{"formula": "Ga5N2P2As", "sg": "C2221, orthorhombic", "xc": "GLLB-SC", "mean electron effective mass [electron masses]": 0.11}
{"formula": "ZnPtO3", "sg": "Cmmm, orthorhombic", "xc": "r2SCAN", "mean electron effective mass [electron masses]": 0.59}
{"formula": "elemental fluorine (F)", "sg": "Cmce, orthorhombic", "xc": "MGGAC", "mean electron effective mass [electron masses]": 2.92}
{"formula": "Zn2CdMg4STe6", "sg": "Cm, monoclinic", "xc": "r2SCAN", "mean electron effective mass [electron masses]": 0.21}
{"formula": "gamma-dinickel orthosilicate", "case": "ε_biax = +2% in the (001) plane", "xc": "r2SCAN", "remark": "doubtful", "mean electron effective mass [electron masses]": 1.40}
{"formula": "GaVO4", "sg": "Cmcm", "xc": "r2SCAN", "mean electron effective mass [electron masses]": 3.26}
{"formula": "C6H6N4O2", "sg": "P-1, triclinic", "xc": "HISS", "remark": "doubtful", "mean electron effective mass [electron masses]": 2.80}
{"formula": "magnesium metaniobate (MgNb2O6)", "sg": "P-31m, trigonal", "case": "in the MgV2O6 lattice", "xc": "HSE06", "mean electron effective mass [electron masses]": 1.29}